Simulation summary

At the vdW-DF-cx level, NbMo3Se6Te2 (space group P3m1) shows an electronic DOS in a window of about ±0.4 eV centered on the Fermi energy of 0.244 states/eV per atom. According to rev-vdW-DF2, Au14CuGe (space group Amm2) has an electronic DOS in a window of about ±0.4 eV centered on the Fermi energy of 0.325 states/eV per atom. According to AM05, B<sub>2</sub>NiTi<sub>2</sub> (space group P4/mbm, no. 127) has an electronic DOS in a window of about ±0.4 eV centered on the Fermi energy of 0.615 states/eV per atom. According to r2SCAN, Sb<sub>As</sub>[0] (site 3 of 3) in As<sub>3</sub>Ga<sub>2</sub>In<sub>4</sub>Sb<sub>3</sub> (space group Pm, no. 6) (24-atom cell) has an electronic DOS in a window of about ±0.4 eV centered on the Fermi energy of 0.051 states/eV per atom. According to HSE03+SOC, CN<sub>2</sub>Nb<sub>2</sub>Zr (space group P-3m1, no. 164) has an electronic DOS in a window of about ±0.4 eV centered on the Fermi energy of 0.324 states/eV per atom. According to LDA, Ag<sub>2</sub>CaMg<sub>4</sub> (space group P4<sub>2</sub>/mnm, no. 136) has an electronic DOS in a window of about ±0.4 eV centered on the Fermi energy of 0.428 states/eV per atom. According to r2SCAN, Zn substituting for Au in Sc4AuCu2Ga (space group R-3m) (1 in 4) has an electronic DOS in a window of about ±0.4 eV centered on the Fermi energy of 0.666 states/eV per atom. At the LDA level, Al<sub>11</sub>Re<sub>4</sub> (space group P-1, no. 2) shows an electronic DOS in a window of about ±0.4 eV centered on the Fermi energy of 0.219 states/eV per atom. According to r²SCAN+D3(BJ), W<sub>Mo</sub> in Mo<sub>2</sub>N<sub>3</sub>Zr (space group P6<sub>3</sub>/mcm, no. 193) (1 in 12) has an electronic DOS in a window of about ±0.4 eV centered on the Fermi energy of 0.440 states/eV per atom. According to rVV10, ordered CrW<sub>0.5</sub>Mo<sub>0.5</sub>C<sub>2</sub> (space group Pmm2, no. 25) has an electronic DOS in a window of about ±0.4 eV centered on the Fermi energy of 0.301 states/eV per atom. At the HSE06 level, Ba<sub>i</sub>[0] in Ba<sub>2</sub>Ge<sub>4</sub>Rh<sub>5</sub> (space group Fmmm, no. 69) (33-atom cell) shows an electronic DOS in a window of about ±0.4 eV centered on the Fermi energy of 0.258 states/eV per atom. At the r²SCAN+rVV10 level, IrRh<sub>5</sub>W<sub>2</sub> (space group Amm2, no. 38) shows an electronic DOS in a window of about ±0.4 eV centered on the Fermi energy of 0.669 states/eV per atom. According to r²SCAN+rVV10+SOC, S<sub>Se</sub>[0] (site 1 of 3) in ordered Sc<sub>2</sub>S<sub>0.5</sub>Se<sub>2.5</sub> (space group C2/m, no. 12) (30-atom cell) has an electronic DOS in a window of about ±0.4 eV centered on the Fermi energy of 0.114 states/eV per atom. At the r2SCAN level, AsInPd<sub>3</sub> (space group P1, no. 1) shows an electronic DOS in a window of about ±0.4 eV centered on the Fermi energy of 0.365 states/eV per atom. According to r²SCAN+SOC, V<sub>Ga</sub>[0] (13-fold site) in BaGa<sub>4</sub>Ir<sub>2</sub>Pd (space group R-3m, no. 166) (32-atom cell) has an electronic DOS in a window of about ±0.4 eV centered on the Fermi energy of 0.440 states/eV per atom. At the r2SCAN level, Ru<sub>3</sub>ScTi<sub>2</sub> (space group P4/mmm, no. 123) shows an electronic DOS in a window of about ±0.4 eV centered on the Fermi energy of 0.367 states/eV per atom. According to HSE06, Ru<sub>Mn</sub> in L10 MnPt (1 in 16) (remark: doubtful: the run may have ended in a false, metastable or unconverged electronic or spin state) has an electronic DOS in a window of about ±0.4 eV centered on the Fermi energy of 0.304 states/eV per atom. According to r2SCAN, Au<sub>Pd</sub> in CaGe<sub>2</sub>Pd<sub>4</sub> (space group P4<sub>2</sub>/mnm, no. 136) (1 in 16) has an electronic DOS in a window of about ±0.4 eV centered on the Fermi energy of 0.439 states/eV per atom. At the r²SCAN+rVV10 level, Co<sub>Mg</sub> in MgNY<sub>2</sub> (space group P6<sub>3</sub>/mmc, no. 194) (1 in 8) shows an electronic DOS in a window of about ±0.4 eV centered on the Fermi energy of 0.622 states/eV per atom, a spin polarization near E<sub>F</sub> of -3.53 %, a total magnetic moment per cell of 5.901 μB and a largest local spin magnetic moment μ<sub>spin</sub> of 2.013 μB. At the r²SCAN+D3(BJ)-ATM level, GaSi<sub>2</sub>Ti<sub>5</sub> (space group I4/mcm, no. 140) shows an electronic DOS in a window of about ±0.4 eV centered on the Fermi energy of 1.041 states/eV per atom. At the r²SCAN+SOC level, V<sub>Mo</sub>[0] (site 1 of 2) in Mo<sub>5</sub>NbPt<sub>2</sub> (space group P-4m2, no. 115) (32-atom cell) shows an electronic DOS in a window of about ±0.4 eV centered on the Fermi energy of 0.989 states/eV per atom. According to r²SCAN+SOC, AlGa<sub>2</sub>Ge<sub>5</sub>Ti<sub>4</sub> (space group C2, no. 5) has an electronic DOS in a window of about ±0.4 eV centered on the Fermi energy of 0.426 states/eV per atom. At the vdW-DF3-opt2 level, Cu<sub>2</sub>Si<sub>2</sub>Y (space group Fmmm, no. 69) shows an electronic DOS in a window of about ±0.4 eV centered on the Fermi energy of 0.228 states/eV per atom. At the r²SCAN+SOC level, Cd<sub>Ge</sub> in Co<sub>7</sub>Ge<sub>6</sub>Hf<sub>4</sub> (space group Im-3m, no. 229) (1 in 12) shows an electronic DOS in a window of about ±0.4 eV centered on the Fermi energy of 0.384 states/eV per atom. According to r²SCAN+D3(BJ), Cs<sub>Ba</sub> (site 1 of 2) in Ba<sub>3</sub>InO<sub>9</sub>Sb<sub>2</sub> (space group P-3m1, no. 164) (16.7% Cs) has an electronic DOS in a window of about ±0.4 eV centered on the Fermi energy of 0.035 states/eV per atom. According to r2SCAN, Fe<sub>3</sub>MgO<sub>4</sub> (space group Pm-3m, no. 221) has an electronic DOS in a window of about ±0.4 eV centered on the Fermi energy of 0.610 states/eV per atom, a spin polarization near E<sub>F</sub> of -99.95 %, a largest local spin magnetic moment μ<sub>spin</sub> of 3.666 μB and an E<sub>mix</sub> (ref. FeO and MgO, both Fm-3m) of 37.68 meV per atom. According to LDA, V<sub>Ir</sub>[0] (site 1 of 3) in Ir<sub>5</sub>Ta<sub>3</sub> (space group Cmmm, no. 65) (32-atom cell) has an electronic DOS in a window of about ±0.4 eV centered on the Fermi energy of 0.701 states/eV per atom. According to OFR2, As<sub>Ge</sub> in GeMoSiTi (space group Pmm2, no. 25) (1 in 8) has an electronic DOS in a window of about ±0.4 eV centered on the Fermi energy of 0.641 states/eV per atom. At the PBEsol level, Zr<sub>Hf</sub> (6-fold site) in Ga<sub>2</sub>Hf<sub>5</sub>Ir (space group Fmmm, no. 69) (1 in 20) shows an electronic DOS in a window of about ±0.4 eV centered on the Fermi energy of 1.005 states/eV per atom. According to r²SCAN+SOC, O substituting for N (site 4 of 4) in Hf5TiN6 (space group P2/m) (1 in 12) has an electronic DOS in a window of about ±0.4 eV centered on the Fermi energy of 0.328 states/eV per atom. At the LDA level, Mo<sub>V</sub> in A15 GeV<sub>3</sub> (16.7% Mo) shows an electronic DOS in a window of about ±0.4 eV centered on the Fermi energy of 1.093 states/eV per atom. At the MS-B86bl level, Sb<sub>Al</sub> in purple plague (AuAl<sub>2</sub>) (space group Fm-3m, no. 225) (1 in 16) shows an electronic DOS in a window of about ±0.4 eV centered on the Fermi energy of 0.265 states/eV per atom.